RhIr2Al4 in R-3m was studied in SevenNet-l3i5 (machine-learned potential) (remark: without LO-TO splitting), where its highest optical phonon frequency at Γ equals 320 cm^-1.
Within PET-OMat-S (machine-learned potential), cubic MgGaBi in F4̄3m, #216 (remark: without LO-TO splitting) is found to have a highest optical phonon frequency at Γ of 199 cm^-1.